Niobium incorporated on the vanadium sublattice in A15 V3Pd (Pm-3n) (site fraction 1/24) was studied in r2SCAN meta-GGA, where its lattice constant a equals 4.800 Å, its mean distance from the doped site to its 14 nearest neighbours equals 2.828 Å and its change in volume per atom equals 1.189 %.
Within r2SCAN meta-GGA, Pb substituting for In in In2Ga2SnO8 (P-1) (1 in 4) is found to have a lattice constant a of 3.194 Å, a lattice constant b of 6.359 Å, a lattice constant c of 8.551 Å, a mean distance from the doped site to its 4 nearest neighbours of 2.172 Å and a change in volume per atom of 4.579 %.
Within HSE06 hybrid DFT, Pb2SSe (I41/amd) is found to have a lattice constant a of 6.075 Å, a lattice constant c of 12.14 Å, a density of 7.790 g/cm³, a mean distance to the nearest neighbour of 2.980 Å and a shortest distance between two atoms of 2.960 Å.
In4GaAl2As7 (Cm) was studied in r2SCAN meta-GGA, where its lattice constant a equals 13.86 Å, its lattice constant b equals 4.182 Å and its lattice constant c equals 12.56 Å.
Nb2AsP (C2) was studied in r2SCAN meta-GGA, where its lattice constant a equals 4.809 Å, its lattice constant b equals 11.63 Å and its lattice constant c equals 7.585 Å.
CoAu2CuSn4 (P3m1) was studied in r2SCAN meta-GGA, where its lattice constant a equals 4.140 Å and its lattice constant c equals 10.79 Å.
Ir substituting for Be in orthorhombic BeSiN2 (Pna21) (1 in 8) was studied in HSE06 hybrid DFT, where its lattice constant a equals 5.029 Å, its lattice constant b equals 5.820 Å, its lattice constant c equals 4.746 Å, its mean distance from the doped site to its 4 nearest neighbours equals 2.078 Å and its change in volume per atom equals 4.864 %.
Aluminum incorporated on the arsenic sublattice in Y8ZnAs3Te4 (R-3m) (site fraction 1/6) was studied in r2SCAN meta-GGA, where its lattice constant a equals 8.430 Å, its lattice constant c equals 21.27 Å, its mean distance from the doped site to its 6 nearest neighbours equals 2.937 Å and its change in volume per atom equals 0.856 %.
Within r2SCAN+D3(BJ), CuIrCl6 (C2/m) is found to have a lattice constant a of 6.167 Å, a lattice constant b of 10.29 Å and a lattice constant c of 6.174 Å.
Within DFT (PBEsol), AgCu4 (P4/nmm) is found to have a lattice constant a of 2.697 Å, a lattice constant c of 17.09 Å, a density of 9.673 g/cm³, a mean distance to the nearest neighbour of 2.521 Å and a shortest distance between two atoms of 2.476 Å.
Within r2SCAN meta-GGA, zirconium incorporated on the vanadium sublattice in Ti2V2GeSi (P4mm) (site fraction 1/8) is found to have a lattice constant a of 3.584 Å, a lattice constant c of 7.054 Å, a mean distance from the doped site to its 8 nearest neighbours of 2.647 Å and a change in volume per atom of 3.015 %.
Within r2SCAN meta-GGA, Ba3SrAu8Al4Sn4 (I4mm) (remark: doubtful: the k-mesh, or the interpolation on it, may be too coarse) is found to have a lattice constant a of 6.607 Å and a lattice constant c of 22.07 Å.
Silicon incorporated on the gallium sublattice in In2GaAs3 (P21) (site fraction 1/4) was studied in r2SCAN meta-GGA, where its lattice constant a equals 6.011 Å, its lattice constant b equals 5.979 Å, its lattice constant c equals 9.368 Å, its mean distance from the doped site to its 4 nearest neighbours equals 2.409 Å and its change in volume per atom equals 0.684 %.
SrAsH (P21/m) was studied in r2SCAN meta-GGA, where its lattice constant a equals 4.380 Å, its lattice constant b equals 4.777 Å and its lattice constant c equals 6.472 Å.
Carbon incorporated on the nitrogen sublattice (site 2 of 8) in HfW3Mo4N8 (Pm) (site fraction 1/16) was studied in r2SCAN meta-GGA, where its lattice constant a equals 5.042 Å, its lattice constant b equals 2.883 Å, its lattice constant c equals 11.37 Å, its mean distance from the doped site to its 6 nearest neighbours equals 2.205 Å and its change in volume per atom equals 0.388 %.
Niobium incorporated on the chromium sublattice in V4CrMn3 (P4/mmm) (site fraction 1/4) was studied in r2SCAN meta-GGA, where its lattice constant a equals 2.877 Å, its lattice constant c equals 11.58 Å, its mean distance from the doped site to its 8 nearest neighbours equals 2.568 Å and its change in volume per atom equals 1.900 %.
Within DFT (PBEsol), AgFeRh4Ga2 (P4/mmm) is found to have a lattice constant a of 4.213 Å, a lattice constant c of 6.192 Å, a density of 10.80 g/cm³, a mean distance to the nearest neighbour of 2.588 Å and a mean distance from Ga to its 8 nearest neighbours of 2.615 Å.
Lead incorporated on the aluminum sublattice in Hf2ZrAl (P4/mmm) (site fraction 1/8) was studied in r2SCAN meta-GGA, where its lattice constant a equals 4.356 Å, its lattice constant c equals 4.359 Å, its mean distance from the doped site to its 12 nearest neighbours equals 3.134 Å and its change in volume per atom equals 1.189 %.
Within r2SCAN meta-GGA, Ca4Au3Zn (Pmm2) is found to have a lattice constant a of 4.066 Å, a lattice constant b of 4.480 Å, a lattice constant c of 11.17 Å, a density of 6.665 g/cm³, a mean distance to the nearest neighbour of 2.931 Å and a mean distance from Au to its 2 nearest neighbours of 2.820 Å.
CuHg2BS4 (C2) was studied in r2SCAN meta-GGA, where its lattice constant a equals 7.777 Å, its lattice constant b equals 10.19 Å, its lattice constant c equals 5.498 Å, its density equals 6.506 g/cm³, its mean distance to the nearest neighbour equals 2.146 Å and its mean distance from S to its nearest neighbour equals 1.942 Å.
Gallium incorporated on the cobalt sublattice in Ba2CoZnN (P4/mmm) (site fraction 1/6) was studied in r2SCAN meta-GGA, where its lattice constant a equals 5.737 Å, its lattice constant c equals 3.757 Å, its mean distance from the doped site to its 2 nearest neighbours equals 2.532 Å and its change in volume per atom equals 4.502 %.
Pd4GeSi3 (Pm) was studied in r2SCAN meta-GGA, where its lattice constant a equals 5.650 Å, its lattice constant b equals 3.455 Å and its lattice constant c equals 6.191 Å.
Aluminum incorporated on the arsenic sublattice (3-fold site) in Cd2GeAs4 (Pnma) (site fraction 1/16) was studied in r2SCAN meta-GGA, where its lattice constant a equals 7.240 Å, its lattice constant b equals 7.565 Å, its lattice constant c equals 12.86 Å, its mean distance from the doped site to its 3 nearest neighbours equals 2.378 Å and its change in volume per atom equals 1.419 %.
Ruthenium incorporated on the gallium sublattice in MnGa4 (R-3m) (site fraction 1/24) was studied in DFT (PBEsol), where its lattice constant a equals 7.797 Å, its lattice constant c equals 4.772 Å, its mean distance from the doped site to its 2 nearest neighbours equals 2.461 Å and its change in volume per atom equals -0.119 %.